DFT results

Within HISS, O vacancy near the amorphous SiO2/amorphous InGaZnO4 interface (model 2) (4.4 Å into the amorphous SiO2 from interface 1, at a site bonded to 2 Si) (remark: one site in one model; a nearby site is lower; a lower state of another sort isn't counted; not converged with the cell's size; the same calculation in HSE06 missed its lab check) is found to have a (+2/0) charge transition level above the VBM of amorphous InGaZnO4 of 2.41 eV.

Within HISS, oxygen vacancy near the a-HfO2/a-InGaZnO4 interface (2.7 Å into the amorphous InGaZnO4 from interface 1, at a site bonded to 1 Ga + 1 In + 1 Zn) (remark: one site in one model; one charge is only metastable; the glass itself may hold the carrier; a lower structure may be missing; the same calculation in HSE06 missed its lab check) is found to have a (+2/+1) charge transition level above the VBM of amorphous InGaZnO4 of 3.66 eV.